Simulation summary

Task: estimate the PET-OMAD-S (machine-learned potential) result for In2Al2PBi3 (P-4m2).
Answer: cell volume per atom 31.5 Å3/atom